Si(111) capped by a monolayer of H, one on each topmost Si, etch step (*Si)SiH2Cl + H(g) → *Si• + SiH3Cl(g) (H• breaking the last Si-Si back bond), A = 1.15 nm² per surface cell by r2SCAN+rVV10 → zero-point energy correction to the pre-reaction adsorption energy 0.02 eV, ZPE correction to the reaction energy (separated reactants → separated products) 0.18 eV